Calculated properties

According to PW91, the caesium graphite(10-10) surface in P6/mmm, hexagonal (17.2-Å-thick slab) has an average DOS within approximately ±0.2 eV of the Fermi level of 0.382 states/eV per atom. According to r²SCAN, the SnRh2Ir(100) surface in I4/mmm, tetragonal (5.9-Å-thick slab) (remark: doubtful: it includes the strain energy of another functional's geometry) has a surface energy σ of 1.81 J/m^2. Experiment gives ZnTe (F-43m) an ionisation energy of 5.79 eV. According to GGA-PBE, the wurtzite zinc telluride(11-20) surface (10.9-Å-thick slab) has an ionization potential of 5.31 eV. At the GGA-PBE level, a neutral vacant yttrium site (Va_Y) in Sc2YN3 in P-3m1, trigonal (simulation box of 24 atoms) shows an average DOS within approximately ±0.4 eV of the Fermi level of 0.352 states/eV per atom. At the PW91 level, the D019 GaFe3(0001) surface in P63/mmc, hexagonal (6.2-Å-thick slab) (remark: doubtful: it includes the strain energy of another functional's geometry) shows a surface energy σ of 1.97 J/m^2. In the lab, the (111) surface of W (Im-3m) shows a work function of 4.46 eV (single crystal, (111) face, field emission). According to GGA-PBEsol, the α-wolfram(111) surface (3.6-Å-thick slab) has a vacuum work function of 4.32 eV. In experiments on BiTeI (P3m1), the band gap is 0.38 eV. According to revPBE+D3(BJ), BiTeI in P3m1 has a calculated band gap of 1.13 eV. At the r²SCAN level, the Ga2NAs(11-20) surface in P3m1, trigonal (5.4-Å-thick slab) shows a calculated band gap of 0.82 eV. At the GGA-PBEsol level, a neutral arsenic antisite on the aluminum site (As_Al) (site 6 of 6) in Al2AsSb in P3m1, trigonal (48-atom cell, μ_i = μ_i(pure element)) shows an E_f of 1.36 eV. At the r²SCAN level, the D022 Pt3V(100) surface in I4/mmm, tetragonal (7.7-Å-thick slab) (remark: doubtful) shows a vacuum work function of 5.05 eV. According to GGA-PBEsol, a neutral selenium antisite on the tellurium site (Se_Te) (site 3 of 3) in a sheet of Hf3SSe2Te3 (simulation box of 27 atoms) (remark: doubtful) has a vacuum work function of 4.79 eV. According to Stillinger-Weber (force field), CdHgTe2 in P3m1 has a cell volume per atom of 33.8 Å³/atom.